Simulation summary

Crystal; Symmetry; Case; Functional; Remark; Result
amorphous In-Ga-Zn oxide (In:Ga:Zn = 1:1:4); -; "Zn atom (bonded to 4 O; 3.29 Å from the defect) at an O vacancy holding one H (charge -1; as H on metal; the missing O was bonded to 1 In, 1 Ga and 2 Zn; nearest metals Zn at 1.6 Å, In at 1.6 Å, Zn at 2.1 Å, Zn at 2.4 Å and Ga at 2.9 Å)"; DFT-r2SCAN; "not checked against measurements; a learned potential made the glass; it may ionize in a larger cell; metals trap two of the electrons, and in HSE06 such forms are almost never as stable as charge +1; without the cell's charged background, about 0.2 eV higher per unit of positive charge; with the core hole its sign may differ"; "Zn 1s binding energy shift in the initial-state approximation, relative to the Zn mean in the pristine film -0.36 eV; initial-state Zn 1s core-level binding energy shift relative to the same atom in the defect-free structure -0.04 eV"
bare Cu(111) surface; -; "RuO4 adsorbed on a full inhibitor layer of 1,2,4-triazole (bound by triazole → C2H2N3* + ½ H2; 5.4 per nm²), less one molecule per cell,, supercell area of 1.48 nm²"; transition-state theory on rev-vdW-DF2//r2SCAN+rVV10; "not checked against measurements; the inhibitors move aside, over an unknown barrier; with estimated vibrations"; "Arrhenius activation energy E_a,des for desorption of the intact molecule, T = 250 °C 2.27 eV; lg(k_des/s⁻¹), molecular desorption, T = 150 °C -10.0; lg(k_des/s⁻¹), molecular desorption, T = 250 °C -4.9; lg(k_des/s⁻¹), molecular desorption, T = 350 °C -1.4"
amorphous SiBCN with 8% H (modelled as Si28B24N54C8H10); -; reaction Si-N + H2O → Si-OH + H-N of one molecule with one Si-N bond, at one 1.74 Å bond picked as typical, with the attacked Si bonded to 4 N, and the leaving N to 1 B and 2 Si at angles of 116° and 121° to the bond, with the molecule beside it, before it reacts; r2SCAN+rVV10; "the glass is a bond-switching model; other bonds change too"; "Si···N separation of the attacked centre and the leaving atom 1.78 angstrom; d(Si–O) between the attacked atom and the O from the molecule 2.19 angstrom; distance between the O of the molecule and the transferred H 0.99 angstrom; N···H distance (leaving atom to transferred atom) 2.39 angstrom"
aluminum nitride (AlN); -; P substitutional on N, charge state 0, defect concentration 1×10²⁰ cm⁻³, orientational average; PBEsol (partly with r2SCAN force constants) + T-matrix and Boltzmann transport; the same calculation in r2SCAN missed its lab check; "κ_lat at 300 K with the defects modeled as pure mass disorder 266 W/(m·K); κ_L (300 K, defect IFC perturbation only) 183 W/(m·K)"
the reactant complex of the gas-phase addition WO2Cl2 + BH3 → WH(O)(BH2O)Cl2; -; singlet; PW6B95-D3(BJ)//ωB97X-D3(BJ); not checked against measurements; enthalpy at 298 K with respect to the infinitely separated reactants -40.2 kJ mol⁻¹
c-BN; -; H substitutional on N; r2SCAN with HSE06 band edges; -; "most positive thermodynamically stable charge state 2 e; lowest stable charge state q -2 e"
the gas-phase dissociative ionization e⁻ + InEt2(hmds) → InEt(hmds) + C2H5⁺ + 2 e⁻; -; hmds: bis(trimethylsilyl)amido; B2GP-PLYP-D3(BJ)//ωB97X-D3(BJ); not checked against measurements; thermochemical onset at 0 K 10.52 eV
a shorted capacitor of tetragonal (P4mm) PbTiO3 (001) between Pt(001) electrodes; -; 17 cation planes thick, ending in TiO2, fcc Pt strained to fit the film, abrupt single-domain model, with Zr in place of all the outermost cations at its top interface, polarized away from the top interface; RPBE on r2SCAN+rVV10 geometries; the same calculation in HSE06 missed its lab check; "E_C − E_F at the interface that the polarisation points away from 0.42 eV; Schottky barrier for electrons Φ_Bn (P toward the contact) 0.39 eV; Schottky barrier for holes Φ_Bp (P away from the contact) 1.36 eV; φ_Bp at the interface where P points from the film into the electrode 1.39 eV"
Nb substituting for Ta in amorphous Ta₃₆Si₁₄N₅₀; -; arithmetic mean over sites; PBEsol on r2SCAN geometries; "not checked against measurements; a learned potential made the glass; only 1 site gave a value"; ΔE_sub, reference: bulk Nb, bulk Ta 0.03 eV
Si; -; substitutional Al atom complexed with a substitutional B atom, charge -1, spin 1/2, about C3v symmetry, nucleus: Si with 3 Si at 2.34 to 2.37 Å and 1 Al at 2.46 Å, 3.99 Å from the atom with the most spin, mean of 3 alike; DFT-HSE06; probably depends on the cell's size; "net spin within the atom's Voronoi cell 0.017 electrons; net p-electron spin within the atom's projector augmented-wave sphere 0.007 electrons; d-orbital spin population in the atom's PAW sphere 0.001 electrons"
Nd-doped monoclinic HfO₂ (P21/c) with Nd on 6.25% of cation sites and charge-compensating vacancies on 1.56% of O sites; -; zero pressure, one Hf₃₀Nd₂O₆₃ SQS; r2SCAN+rVV10; -; "effective coordination of Nd atoms 6.2; average bond length l_av of Nd 2.314 angstrom; effective coordination of Hf atoms 6.6; average bond length l_av of Hf 2.126 angstrom; effective coordination of O atoms 3.4; average bond length l_av of O 2.133 angstrom"
gas-phase dissociation Ru(dmbd)(CO) → Ru(dmbd) + CO; -; dmbd: 2,3-dimethylbutadiene; ωB97M-V//ωB97X-D3(BJ); "not checked against measurements; far from the other functionals"; bond dissociation energy at 0 K 2.07 eV
the reaction Al(N(CH3)2)2(Me-amd)* → Al(N(CH3)2)(Me-amd)* + N(CH3)2* on Al/Rh-terminated RhAl(110); -; Me-amd: N,N'-dimethylacetamidinate; harmonic transition-state theory on RPBE//rev-vdW-DF2; the barrier may be far too high, as the path may not begin at the reactant's lowest pose; "log10 k_f(200 °C) in s⁻¹ 4.8; log10 k_f(300 °C) in s⁻¹ 6.4; log10 k_f(400 °C) in s⁻¹ 7.6; lg(k_rev/s⁻¹) at 300 °C, site-normalised, unit coverages -2.1; log10 γ at 300 °C, γ = reaction probability per gas-surface collision -16.3"
HF on F-precovered Ir(211) (14.6 F/nm²); -; A = 1.09 nm²; RPBE//rev-vdW-DF2; "the same calculation in rev-vdW-DF2 missed its lab check on clean surfaces; an adsorbed state may be short-lived; the layer has a lower arrangement that the search missed"; "adsorption energy E_ads (negative = bound) -0.01 eV; ΔΔE_ads vs. clean surface (positive = weaker binding) 0.02 eV"
amorphous indium-zinc oxide (5:1 In:Zn); -; "O atom (neighbours In at 2.14 Å (which has 6 O), In at 2.20 Å (5 O), In at 2.21 Å (6 O), In at 2.23 Å (6 O); 3.87 Å from the defect) at interstitial H (charge -1; as H on metal; nearest metals In at 1.9 Å, In at 2.0 Å, In at 2.7 Å, In at 2.9 Å and In at 3.4 Å)"; HSE06 on r2SCAN geometries; "such values missed their lab check; a learned potential made the glass; usually not the lowest form at this charge; includes a lasting rearrangement of the glass"; "electric quadrupole coupling constant C_Q of the O-17 nucleus -1.84 MHz; quadrupolar asymmetry 0.73"
hydroxylated monoclinic HfO2(-111), with 2.3 terminal OH and 2.3 bridging OH per nm², after replacing 3.1 OH per nm² by Br; -; 1.31 nm² cell; r2SCAN+rVV10; from a provisional projection; "average ICOHP of the Br-Hf bonds for added Br coordinated to 2 Hf -2.45 eV; average covalent bond order ICOBI between Br and Hf for newly added Br bonded to 2 Hf 0.43"
Ti₃Rh₅ intermetallic; Pbam, orthorhombic; after r2SCAN structural relaxation, unit cell with c < a < b; DFT-r2SCAN; -; "(ρ₀λ)_a, constant mean free path 22.7 ×10⁻¹⁶ Ω m²; (ρ₀λ)_b, constant mean free path 15.4 ×10⁻¹⁶ Ω m²; (ρ₀λ)_c, constant mean free path 18.5 ×10⁻¹⁶ Ω m²; ρλ product (constant mean free path, from the direction-averaged conductivity) 18.4 ×10⁻¹⁶ Ω m²"
the reaction cyclo[CH(SiCl)CHCHCHCH]* → cyclo[CH(Si)CHCHCHCH]* + Cl* on Si-terminated tetragonal MoSi2(112); -; -; harmonic transition-state theory on RPBE//rev-vdW-DF2; the surface itself rearranges; "log10 k_f(200 °C) in s⁻¹ 8.3; log10 k_f(300 °C) in s⁻¹ 9.2; log10 k_f(400 °C) in s⁻¹ 9.9; lg(k_rev/s⁻¹) at 300 °C, site-normalised, unit coverages 4.5"
gas-phase dissociative ionization e⁻ + AcOMe → CH3CO + OCH3⁺ (rearranged) + 2 e⁻; -; parent molecule: methyl acetate; CCSD(T)//ωB97X-D3(BJ); -; thermochemical onset at 0 K 11.41 eV
the reaction Ti(N(CH3)2)2(Cp)* → Ti(N(CH3)2)(Cp)* + N(CH3)2* on Si-terminated TiSi(210) (axes b < c < a); -; -; rev-vdW-DF2; this method missed its lab check; reaction barrier measured from the adsorbed reactant 0.37 eV
gaseous pentaethoxoniobium (Nb(OEt)5); -; "O atom (bonded to C and Nb; one of 5 alike), one molecule in free space"; r2SCAN on r2SCAN+rVV10 geometries; -; "O Bader charge (ground state) -1.15 e; Q_Bader of O (final state, incl. core-hole charge) -0.70 e; max–min spread in initial-state O 1s chemical shifts among like atoms 0.20 eV"
adsorbed SiCl₂ on the hydroxylated (1̄11) surface of monoclinic ZrO₂, with 4.5 bridging OH groups per nm²; -; molecular adsorption, coverage 0.75 nm⁻²; r2SCAN+rVV10; "not checked against measurements; a bond of the surface opens"; adsorption energy (negative if bound) -2.58 eV
single-layer NbOI₂ sheet with the NbOI₂-type lattice; -; at +2% strain along the metal-oxygen chain axis with the other axis held, in a form with the cell's two metals shifted opposite ways, on the polar form's lattice; DFT (LDA); not checked against measurements; energy difference ΔE (this structure minus the polar one) 2.70 meV per 8-atom cell
interstitial hydrogen in amorphous indium zinc oxide (In:Zn = 1:5); -; simulation cell of 150 atoms, sample ID 3; DD-PBE0 + transition-state theory with r2SCAN prefactors; "a learned potential made the glass; the activation energy is too high, to judge by measurements"; "activation energy for defect diffusion (charge +1, 100–400 °C) 1.15 eV; log10 of the diffusion pre-exponential factor D_0 in cm²/s, charge state +1, 100 to 400 °C -1.2"
Rh_6/ML-MoTe₂ (ML = monolayer); -; not reacted with the substrate; DFT-PBEsol; "the same calculation in r2SCAN+rVV10 missed its lab check; rests on an intact structure that is metastable against reacting with the surface; the flat form isn't level"; energy of the heaped or upright form less the flat-lying form -0.63 eV
freestanding (010)-oriented Hf₀.₅Zr₀.₅O₂ thin film 6 cation layers thick, cut from the ferroelectric orthorhombic Pca2_1 phase; -; polar axis: c, ordering: alternate Hf and Zr planes, adsorbate loading per face: 4 H₂O per 27 Å²; HSE06 on r2SCAN+rVV10 geometries; the same calculation in r2SCAN+rVV10 missed its lab check; "surface energy γ (mean of both faces, relative to the crystal and free H2O at 0 K) -0.62 J m⁻²; average adsorption energy E_ads per H₂O molecule, referenced to the clean slab (negative if favourable) -1.017 eV"
surface reaction Pt(CH₃)* → Pt(CH₂)* + H* on the Si-terminated PtSi(011) surface (axes b < a < c); -; -; optB88-vdW//rev-vdW-DF2; this method puts whole depositions too far uphill; reaction energy for separately adsorbed reactants and products 0.09 eV
amorphous In-Ga-Zn-O (In:Ga:Zn = 5:1:6); -; "O atom (of a hydroxyl; neighbours In at 2.15 Å (which has 6 O), In at 2.19 Å (6 O), In at 2.37 Å (5 O); H at 0.971 Å; 0.97 Å from the defect) at interstitial H (charge +1; as a hydroxyl; nearest metals In at 2.6 Å, In at 2.6 Å, In at 2.7 Å, In at 2.8 Å and Zn at 3.5 Å), broadening of 1 eV, energy axis shifted so the ZnO peak matches experiment"; LAK with a full core hole on r2SCAN geometries; "not checked against measurements; a learned potential made the glass; includes a lasting rearrangement of the glass"; "oxygen K-edge photoabsorption cross section at peak 1 of 3 1.09 Mb; cross section at the 2nd of 3 maxima in the O K-edge NEXAFS 0.89 Mb; σ_abs at the 3rd of 3 O K-edge peaks 0.53 Mb"
TiSi2; Cmcm; Ti vacancy; r2SCAN + defect scattering theory; not checked against measurements; "direction-averaged residual resistivity per atomic percent in the dilute limit 85.6 μΩ cm per at.%; Δρ_0,a/c in the dilute limit 67.3 μΩ cm per at.%; specific residual resistivity along the b axis (dilute limit) 147 μΩ cm per at.%; Δρ_0,c per at.% in the dilute limit 43.1 μΩ cm per at.%"
Be-doped monoclinic ZrO₂ (P21/c) with Be on 3.12% of cation sites and charge-compensating vacancies on 1.56% of O sites; -; epitaxially strained to the (001) plane of the polar phase at -2% biaxial strain, in its own lowest-energy orientation, single Zr₃₁BeO₆₃ SQS; DFT-r2SCAN; not checked against measurements; "tr(ε^S)/3 (static, relative) 18.9; clamped out-of-plane static dielectric constant with the long axis normal to the film and the 2-fold axis in-plane 16.1; tr(ε_∞)/3 4.79; smallest principal static relative permittivity, strain-clamped 15.8; middle eigenvalue of the static dielectric tensor at fixed strain 20.3; largest principal static dielectric constant at fixed strain 20.6"
HfF₄ (100) with one HfF₄ unit added; -; reaction HfCl3* + F* + HCl(g) → HfCl4* + HF(g) at the added Hf atom (originally bonded to 6 F), cell area 1.52 nm²; HSE06-D3(BJ)//r2SCAN+rVV10; "not checked against measurements; a state may be metastable"; ΔE_rxn for the ligand-uptake step 0.28 eV
Σ5 (001) twist grain boundary in rock-salt HfN; -; -; DFT-r2SCAN; not checked against measurements; "GB energy 2.054 J m⁻²; V_exc/A 0.58 angstrom"